Ni4LiCu in P2/m by PBEsol+DMFT -> largest long-lived d-shell local moment in the paramagnetic state 0.293 Bohr magnetons, largest unscreened (instantaneous) d-shell local moment 1.016 Bohr magnetons, quasiparticle mass enhancement 2.184
La3YS6 in P3m1, -0.5% biaxial strain in the (11-20) plane by r2SCAN meta-GGA (remark: without LO-TO splitting) -> maximum zone-center phonon frequency (no LO-TO splitting) 293 cm-1
BaSrCrTaO6 in F-43m, at 4 GPa by HSE12 (remark: not the ground state; without LO-TO splitting) -> maximum zone-center phonon frequency (no LO-TO splitting) 885 cm-1
InCu2Bi in Pmmn by optB86b-vdW (remark: doubtful: it includes the strain energy of another functional's geometry) -> heat of formation 0.06 eV atom⁻¹
In2GaAl3P6 in P31m by TASK -> average electron effective mass 0.33 m0
FePt2Cd in P4/mmm by PET-OMat-S (machine-learned potential) -> volume 15.8 A^3/atom
Nb2CrMn3 in P4/mmm by DFT (PBEsol) -> volume 12.9 A^3/atom
Mg3CdO4 in P-43m by vdW-DF3-opt1 -> volume 12.9 A^3/atom
BaSrInRh3O8 in R3m by PBE0-1/3 -> G_H 34.12 GPa, isotropic Young's modulus in the Voigt–Reuss–Hill (VRH) scheme 94.33 GPa, single-crystal elastic constant C11 241.8 GPa, single-crystal elastic constant C12 106.4 GPa, single-crystal elastic constant C13 77.30 GPa, single-crystal elastic constant C33 207.2 GPa
ordered Ga0.25Al0.75As0.25Sb0.75 in Amm2 by PET-OMAD-S (machine-learned potential) -> elastic-constant Debye temperature T_D 282.8 K
PdIrGe in P6_3mc by HSE06 hybrid DFT -> calculated band gap E_g 0.00 eV
RuCu8 in I4/mmm, at 6 GPa by r2SCAN meta-GGA -> volume 11.4 A^3/atom